Compound & Symmetry & Method & Mean energy of the F centre's absorption band by TDDFT [eV] & Photon energy of the lowest part of the F centre's band by TDDFT [eV] & Splitting of the F centre's band by TDDFT [eV] \\
\hline
Na4MgF6 & R-3c & TDDFT on the F centre (PBE0, in an embedded cluster) & 4.19 & 3.94 & 0.64 \\